DFT results

## amorphous InGaZnO4 generated with a cooling rate of 270 K/ps, In atom (neighbours O at 2.05, 2.13, 2.14, 2.15 and 2.27 Å; nearest metal Ga at 2.99 Å; 3.97 Å from the defect) at an O vacancy holding one H (charge 0; as H on metal; the missing O was bonded to 2 In and 1 Zn; nearest metals In at 1.8 Å, In at 2.0 Å, In at 2.6 Å, Ga at 3.2 Å and Ga at 3.3 Å)
r2SCAN meta-GGA results
remark: not checked against measurements; a learned potential made the glass; this method's Ga and In couplings were 30 to 70% too small in two measured radicals; the isotropic part lacks core polarization; this form is never the stable one in HSE06
isotropic ¹¹⁵In hyperfine coupling: 497 MHz
principal ¹¹⁵In hyperfine value (smallest in size): 463 MHz
principal ¹¹⁵In hyperfine value (middle in size): 465 MHz
principal ¹¹⁵In hyperfine value (largest in size): 564 MHz